Computed values

- h-BN [P63/mmc], Be on B's site next to C on B's site, at the measured lattice, charge 0, Cs symmetry: PBEsol d_min(C–N) at the defect 1.327 Å
- hydroxylated monoclinic HfO2(-111), with 2.3 terminal OH and 2.3 bridging OH per nm², C atom (in C12H29N3Ta; bonded to N and 3 C) of the adsorbed product of the step O-H* + Ta(NtBu)(NEt2)3 → O-Ta(NtBu)(NEt2)2* + HNEt2, coverage 0.76 per nm²: r²SCAN+rVV10 (remark: the product may have lower forms) C–N bond length 1.50 Å, shortest C–C bond length 1.53 Å, length of the longest carbon–carbon bond 1.55 Å, height z (z = 0 at the top heavy atom of the adsorbate-free surface) 1.7 Å